DFT results

Calculations on the Ta₂Cr₂C₃(0 0 1) surface (space group #12) with DFT (r2SCAN) yield a work function of 4.04 eV.

Calculations on the CeCrN₂(0 0 1) surface (space group #62) with DFT (PBEsol) yield a work function of 3.50 eV.

Calculations on the Y₃Cu(1 0 0) surface (space group #62) with DFT (r2SCAN) yield a work function of 3.11 eV.

Calculations on the DyAg₂Al₂(0 0 1) surface (space group #129) with DFT (r2SCAN) yield a work function of 4.06 eV.

With DFT (r2SCAN), we obtain for the Hf₃Nb₂Ga₃(112̄1) surface (space group #193) a work function of 4.20 eV.

With DFT (r2SCAN), we obtain for the Zr₂Zn(2 1 3) surface (space group #139) a work function of 3.77 eV.

With DFT (r2SCAN), we obtain for the (110) surface of TiV5 (space group P-1) a work function of 3.75 eV.

With r2SCAN+rVV10, we obtain for the CaGdHg₂(1 1 0) surface (space group #225) a work function of 3.48 eV.